First-principles data

Crystal; Space group; System; Method; Average outward movement of the atoms coordinating the defect site [Å]; Maximum change in position of a host atom [Å]
ZrTi2In5; I4/mmm; neutral In vacancy (next to 6 In, 4 Ti and 2 Zr), 32-atom cell; r2SCAN; -0.051; 0.137
rhombohedral hafnium zirconium vanadium nitride (Hf₃Zr₄VN₈); R-3m; neutral vacancy on the zirconium sublattice (v_Zr) (site 2 of 2), simulation box of 32 atoms; r2SCAN; 0.093; 0.107
monoclinic intermetallic TiNbAl₆; C2/m; neutral vacancy on the aluminum sublattice (V_Al) (next to 8 Al, 2 Nb and 2 Ti), simulation box of 24 atoms; r2SCAN; -0.012; 0.066
hexagonal scandium zirconium silicide (ScZrSi); P-62m; neutral scandium antisite on the silicon site (Sc_Si) (next to 6 Sc and 3 Zr), simulation box of 27 atoms; r2SCAN; 0.082; 0.176
V2Pt9Ag; P4/mmm; neutral Ag-on-Pt antisite (site 3 of 4), 24-atom cell; r2SCAN; 0.012; 0.040
tetragonal Ga₄PAs₃; P-4m2; neutral vacancy on the phosphorus sublattice (V_P), simulation box of 32 atoms; r2SCAN; -0.125; 0.709
monoclinic cesium potassium indium iodide (CsKIn₂I₄); P2/m; neutral cesium antisite on the potassium site (Cs_K), simulation box of 32 atoms; HSE06; 0.172; 0.192
tetragonal LiLa2AuO2Te2; #115; neutral Au-on-Te antisite, 32 atoms per supercell; r2SCAN; -0.138; 0.194
trigonal molybdenum manganese gallium carbide (Mo₃MnGa₂C₂); P3m1; neutral vacancy on the molybdenum sublattice (V_Mo) (site 1 of 3), simulation box of 32 atoms; r2SCAN; -0.020; 0.100
Pd12AuIn3; P4/mmm; neutral Pd vacancy (site 5 of 5), 32-atom cell; r2SCAN; -0.035; 0.062
hexagonal intermetallic PtAg₁₅; P-6m2; neutral vacancy on the silver sublattice (V_Ag) (site 2 of 5), simulation box of 32 atoms; PBEsol; -0.021; 0.052
monoclinic tin silicide (Sn₇Si₉); Cm; neutral tin antisite on the silicon site (Sn_Si) (site 2 of 9), simulation box of 48 atoms; r2SCAN; 0.164; 0.166